{"compound": "Au2BaO2", "space_group": "I41/amd, #141", "method": "r²SCAN", "rigidity modulus [GPa]": 17, "modulus of elasticity [GPa]": 46}
{"compound": "Nb13Cr2O15", "space_group": "C2/m, #12", "method": "r²SCAN", "rigidity modulus [GPa]": 148, "modulus of elasticity [GPa]": 370}